DFT results

compound, case, theory, remark, result
[Mg(C5H7O2)(OH)(H2O)3] species in an aqueous medium, "octahedral, singlet, ligand bound by 2 carbonyl O; ligand, in any protonation state: acetylacetonate", B3LYP-D4/C-PCM with 12 explicit outer waters, -, ⟨r(Mg–O_carbonyl)⟩ 2.072 Å; d_avg(Mg–OH) 2.026 Å; mean Mg–O(H2O) bond length 2.126 Å; total number of HBs donated to the outer solvating waters 6; total number of HBs accepted from the outer solvating waters 5
adsorbate-free Cu(111), "C atom (in a molecule with no bond to the surface; bonded to H, N and C; one of 2 alike) of intact adsorbed pyrrole, coverage 1.14 × 10¹⁴ cm⁻²", RPBE ΔSCF on r²SCAN+rVV10 geometries, "its lab check passed, but had no case like this; a charge-transfer final state, so the main line may lie higher", "EB(C 1s) (EF = 0, calibrated to one experimental line) 285.30 eV"